First-principles data

Crystal & Case & Method & Remark & Total intrinsic atomic orbital (IAO) charge on the outer waters [e] \\
\hline
aqueous [AsCl(OH)2] & trigonal pyramidal, singlet & ωB97M-V/SMD//B3LYP-D4 with 12 explicit outer waters & - & 0.03 \\
aqueous [BiF$_{4}$(H$_{2}$O)]⁻ ion & square pyramidal, singlet & ωB97M-V/SMD//B3LYP-D4 with 12 explicit outer waters & - & -0.25 \\
[Co(HO$_{2}$)(H$_{2}$O)$_{5}$]²⁺(aq) & octahedral, quintet, ligand bound by 1 O, protonated at O; ligand, in any protonation state: peroxide & ωB97M-V/SMD//B3LYP-D4 with 12 explicit outer waters & a ligand is largely a radical, so the oxidation state is only formal & 0.66 \\
[ZrF(OH)(H$_{2}$O)$_{6}$]²⁺(aq) & dodecahedral geometry, singlet state & ωB97M-V/SMD//B3LYP-D4 with 12 explicit outer waters & - & 0.64 \\
[Hf(SO$_{4}$)$_{2}$(H$_{2}$O)$_{4}$](aq) & dodecahedral, singlet, ligand bound by 4 sulfuryl O; ligand, in any protonation state: sulfate & ωB97M-V/SMD//B3LYP-D4 with 12 explicit outer waters & - & 0.32 \\
aqueous [HfF3(OH)3]²⁻ & octahedral, singlet & ωB97M-V/SMD//B3LYP-D4 with 12 explicit outer waters & - & -0.60 \\
[Mo(NH$_{3}$)(OH)(H$_{2}$O)$_{4}$]²⁺(aq) & octahedral, S = 3/2 & ωB97M-V/SMD//B3LYP-D4 with 12 explicit outer waters & - & 0.48 \\
[CuBr(H$_{2}$O)$_{4}$]⁺(aq) & square pyramidal, doublet & ωB97M-V/SMD//B3LYP-D4 with 12 explicit outer waters & - & 0.41 \\
[Cu(C$_{2}$H$_{3}$N$_{3}$)(H$_{2}$O)$_{2}$]⁺(aq) & T-shaped, singlet, ligand bound by 1 ring N, protonated at ring N; ligand, in any protonation state: 1,2,4-triazole & ωB97M-V/SMD//B3LYP-D4 with 12 explicit outer waters & a structure keeps a stray imaginary mode & 0.25 \\
triply charged cation [Ga(NH$_{3}$)$_{2}$(H$_{2}$O)$_{4}$]³⁺ in water & geometry: octahedral, multiplicity: 1 & ωB97M-V/SMD//B3LYP-D4 with 12 explicit outer waters & - & 0.74 \\
aqueous [InCl$_{3}$(OH)(H$_{2}$O)$_{2}$]⁻ ion & geometry: octahedral, multiplicity: 1 & ωB97M-V/SMD//B3LYP-D4 with 12 explicit outer waters & - & -0.04 \\
[Cu(NH$_{3}$)(H$_{2}$O)$_{4}$]²⁺(aq) & square pyramidal, doublet & ωB97M-V/SMD//B3LYP-D4 with 12 explicit outer waters & - & 0.59 \\
aqueous [Zn(C2O4)2(H2O)]²⁻ & trigonal bipyramidal, singlet, ligand bound by 4 carboxyl O; ligand, in any protonation state: oxalate & ωB97M-V/SMD//B3LYP-D4 with 12 explicit outer waters & - & -0.41 \\
aqueous [MoF$_{5}$(H$_{2}$O)]⁻ ion & geometry: octahedral, multiplicity: 3 & ωB97M-V/SMD//B3LYP-D4 with 12 explicit outer waters & - & -0.02 \\
aqueous [CrCl2(OH)3(H2O)]²⁻ & octahedral, quartet & ωB97M-V/SMD//B3LYP-D4 with 12 explicit outer waters & - & -0.61 \\
aqueous [Au(NH3)(OH)] & linear, singlet & ωB97M-V/SMD//B3LYP-D4 with 12 explicit outer waters & a structure keeps a stray imaginary mode & -0.15 \\
[Cd(C$_{6}$H$_{4}$O$_{2}$)(H$_{2}$O)$_{3}$](aq) & square pyramidal, singlet, ligand bound by 2 phenolic O; ligand, in any protonation state: catecholate & ωB97M-V/SMD//B3LYP-D4 with 12 explicit outer waters & - & -0.05 \\
aqueous [Co(NH3)5(H2O)]²⁺ & octahedral, quartet & ωB97M-V/SMD//B3LYP-D4 with 12 explicit outer waters & - & 0.21 \\
aqueous [VO(C6H5O2)(OH)(H2O)2]⁺ & octahedral, singlet, ligand bound by 1 phenolic O and 1 phenolic OH, protonated at coordinated phenolic O; ligand, in any protonation state: catecholate & ωB97M-V/SMD//B3LYP-D4 with 12 explicit outer waters & - & 0.54 \\
aqueous [ScCl2(H2O)5]⁺ & pentagonal bipyramidal, singlet & ωB97M-V/SMD//B3LYP-D4 with 12 explicit outer waters & - & 0.52 \\
[Cu(C$_{4}$H$_{4}$NO$_{2}$)(H$_{2}$O)](aq) & linear, singlet, ligand bound by 1 amide N; ligand, in any protonation state: succinimidate & ωB97M-V/SMD//B3LYP-D4 with 12 explicit outer waters & - & 0.01 \\
[Mn(NH$_{3}$)(OH)(H$_{2}$O)$_{4}$]²⁺(aq) & six-coordinate octahedral, quintet spin state & ωB97M-V/SMD//B3LYP-D4 with 12 explicit outer waters & a structure keeps a stray imaginary mode & 0.46 \\
[Ni(C$_{8}$H$_{4}$O$_{4}$)(H$_{2}$O)$_{5}$](aq) & octahedral, triplet, ligand bound by 1 carboxyl O; ligand, in any protonation state: phthalate & ωB97M-V/SMD//B3LYP-D4 with 12 explicit outer waters & - & 0.04 \\
aqueous [ZrCl$_{3}$(OH)$_{2}$(H$_{2}$O)]⁻ ion & geometry: octahedral, multiplicity: 1 & ωB97M-V/SMD//B3LYP-D4 with 12 explicit outer waters & - & -0.05 \\